## electron-attachment-induced cleavage of vapor-phase SF4Br into neutral SF4 and the atomic bromine anion
B2GP-PLYP-D3(BJ)//ωB97X-D3(BJ) results
remark: not checked against measurements; a species has a lower, rearranged form; the neutral has a lower form
reaction threshold energy from thermochemistry at 0 K: -4.01 eV

## gas-phase dissociative ionization e⁻ + Ga(MeCp) → Ga⁺ + MeCp + 2 e⁻
CCSD(T)//ωB97X-D3(BJ) results
remark: not checked against measurements
reaction threshold energy from thermochemistry at 0 K: 9.56 eV

## the gas-phase dissociative electron attachment e⁻ + EtCOMe → CH3CH2C(O)CH2 + H⁻, parent molecule: 2-butanone
CCSD(T)//ωB97X-D3(BJ) results
remark: not checked against measurements
reaction threshold energy from thermochemistry at 0 K: 3.38 eV

## gas-phase dissociative ionization e⁻ + SH(OEt) → S(OEt) + H⁺ + 2 e⁻
ωB97M-V//ωB97X-D3(BJ) results
remark: not checked against measurements
reaction threshold energy from thermochemistry at 0 K: 16.70 eV

## the gas-phase dissociative ionization e⁻ + RhF2 → RhF⁺ + F + 2 e⁻
ωB97M-V//ωB97X-D3(BJ) results
remark: not checked against measurements
reaction threshold energy from thermochemistry at 0 K: 13.48 eV

## gas-phase dissociative electron attachment e⁻ + ZnCl(iPr-amd) → ZnCl⁻ + iPr-amd, iPr-amd: N,N'-diisopropylacetamidinato
B2GP-PLYP-D3(BJ)//ωB97X-D3(BJ) results
remark: not checked against measurements
reaction threshold energy from thermochemistry at 0 K: 1.85 eV

## the gas-phase dissociative ionization e⁻ + InCl3(OH2) → InCl3 + H2O⁺ + 2 e⁻
PBE0-D3(BJ)//ωB97X-D3(BJ) results
remark: not checked against measurements
reaction threshold energy from thermochemistry at 0 K: 13.17 eV

## gas-phase dissociative electron attachment e⁻ + Cu(OMe) → Cu + OCH3⁻
ωB97M-V//ωB97X-D3(BJ) results
remark: not checked against measurements
reaction threshold energy from thermochemistry at 0 K: 1.00 eV

## the gas-phase dissociative electron attachment e⁻ + GaMeI2 → GaMeI + I⁻
PBE0-D3(BJ)//ωB97X-D3(BJ) results
remark: not checked against measurements
reaction threshold energy from thermochemistry at 0 K: 0.12 eV

## gas-phase DI process e⁻ + MoO2Cl(OH) → 2e⁻ + MoO2Cl⁺ + OH
CCSD(T)//ωB97X-D3(BJ) results
remark: not checked against measurements; some of this molecule's thresholds have a large triples correction
reaction threshold energy from thermochemistry at 0 K: 13.88 eV

## gas-phase electron-impact dissociative ionization BHF2 + e⁻ → F⁺ + BHF + 2e⁻
CCSD(T)//ωB97X-D3(BJ) results
remark: not checked against measurements
reaction threshold energy from thermochemistry at 0 K: 24.74 eV

## the gas-phase dissociative ionization e⁻ + InMe2Ph → InMePh + CH3⁺ + 2 e⁻
PBE0-D3(BJ)//ωB97X-D3(BJ) results
remark: not checked against measurements
reaction threshold energy from thermochemistry at 0 K: 12.63 eV

## the gas-phase dissociative electron attachment e⁻ + SiCl2(NH2) → SiCl2 + NH2⁻
CCSD(T)//ωB97X-D3(BJ) results
remark: not checked against measurements
reaction threshold energy from thermochemistry at 0 K: 1.99 eV

## gas-phase ion-pair formation e⁻ + GaH3(OMe2) → GaH2(OMe2)⁺ + H⁻ + e⁻
PBE0-D3(BJ)//ωB97X-D3(BJ) results
remark: not checked against measurements
reaction threshold energy from thermochemistry at 0 K: 8.30 eV

## gas-phase electron–NHBr collision process yielding the NBr⁺ fragment ion, a neutral H atom and 2 free electrons
B2GP-PLYP-D3(BJ)//ωB97X-D3(BJ) results
remark: not checked against measurements; spin-contaminated
reaction threshold energy from thermochemistry at 0 K: 13.95 eV

## electron-attachment-induced cleavage of vapor-phase GeH2Br into neutral GeH2 and the atomic bromine anion
ωB97M-V//ωB97X-D3(BJ) results
remark: not checked against measurements
reaction threshold energy from thermochemistry at 0 K: -0.90 eV

## the gas-phase dissociative ionization e⁻ + SiEtCl3 → SiCl3 + C2H5⁺ + 2 e⁻
CCSD(T)//ωB97X-D3(BJ) results
remark: not checked against measurements
reaction threshold energy from thermochemistry at 0 K: 12.00 eV

## gas-phase electron–SiF3Cl collision process yielding the SiF2Cl⁺ fragment ion, a neutral F atom and 2 free electrons
ωB97M-V//ωB97X-D3(BJ) results
remark: not checked against measurements
reaction threshold energy from thermochemistry at 0 K: 15.35 eV

## gas-phase DI process e⁻ + PO2(OH) → 2e⁻ + PO2⁺ + OH
ωB97M-V//ωB97X-D3(BJ) results
remark: not checked against measurements
reaction threshold energy from thermochemistry at 0 K: 15.34 eV

## dissociative attachment process e + SiH3(OAc) → H + SiH2(OAc)⁻ in the gas phase
B2GP-PLYP-D3(BJ)//ωB97X-D3(BJ) results
remark: not checked against measurements
reaction threshold energy from thermochemistry at 0 K: 2.31 eV

## gas-phase dissociative electron attachment e⁻ + GaMeCl2 → GaCl2 + CH3⁻
PBE0-D3(BJ)//ωB97X-D3(BJ) results
remark: not checked against measurements
reaction threshold energy from thermochemistry at 0 K: 3.19 eV

## gas-phase dissociative electron attachment e⁻ + ScCl3(NCMe) → ScCl2(NCMe) + Cl⁻, NCMe: acetonitrile
r²SCAN-D4//ωB97X-D3(BJ) results
remark: not checked against measurements
reaction threshold energy from thermochemistry at 0 K: 1.26 eV

## the gas-phase dissociative ionization e⁻ + NOI → NI⁺ + O + 2 e⁻
PBE0-D3(BJ)//ωB97X-D3(BJ) results
remark: not checked against measurements
reaction threshold energy from thermochemistry at 0 K: 15.33 eV

## gas-phase dissociative electron attachment e⁻ + IrCp(C2H4)(CO) → Ir(C2H4)(CO)⁻ + Cp
PBE0-D3(BJ)//ωB97X-D3(BJ) results
remark: not checked against measurements
reaction threshold energy from thermochemistry at 0 K: 2.51 eV

## electron ionization of gaseous SeBr(NH2) with neutral loss of SeBr to leave NH2⁺ and 2 free electrons
ωB97M-V//ωB97X-D3(BJ) results
remark: not checked against measurements
reaction threshold energy from thermochemistry at 0 K: 13.62 eV

## gas-phase ion-pair formation e⁻ + ZrCl2(NEtMe) → ZrCl(NEtMe)⁺ (rearranged) + Cl⁻ + e⁻
PBE0-D3(BJ)//ωB97X-D3(BJ) results
remark: not checked against measurements
reaction threshold energy from thermochemistry at 0 K: 7.66 eV

## the gas-phase dissociative ionization e⁻ + Ag(Me-amd) → Ag⁺ + Me-amd + 2 e⁻, Me-amd: N,N'-dimethylacetamidinato
PBE0-D3(BJ)//ωB97X-D3(BJ) results
remark: not checked against measurements
reaction threshold energy from thermochemistry at 0 K: 9.38 eV

## electron-attachment-induced cleavage of vapor-phase ScH2 into neutral ScH and the atomic hydrogen anion
CCSD(T)//ωB97X-D3(BJ) results
remark: not checked against measurements; a ground state's spin is unsure
reaction threshold energy from thermochemistry at 0 K: 1.96 eV

## electron ionization of gaseous BF(NH2)2 with neutral loss of BF(NH2) to leave NH2⁺ and 2 free electrons
r²SCAN-D4//ωB97X-D3(BJ) results
remark: not checked against measurements
reaction threshold energy from thermochemistry at 0 K: 16.33 eV

## dissociative attachment process e + SiFCl2Br → Cl + SiFClBr⁻ in the gas phase
B2GP-PLYP-D3(BJ)//ωB97X-D3(BJ) results
remark: not checked against measurements
reaction threshold energy from thermochemistry at 0 K: 1.85 eV

## gas-phase ion-pair formation e⁻ + TaMeCl4 → TaCl4⁺ + CH3⁻ + e⁻
PBE0-D3(BJ)//ωB97X-D3(BJ) results
remark: not checked against measurements
reaction threshold energy from thermochemistry at 0 K: 9.52 eV

## gas-phase dissociative ionization e⁻ + Ir(CO)(PMe3) → Ir(PMe3) + CO⁺ + 2 e⁻
PBE0-D3(BJ)//ωB97X-D3(BJ) results
remark: not checked against measurements
reaction threshold energy from thermochemistry at 0 K: 16.49 eV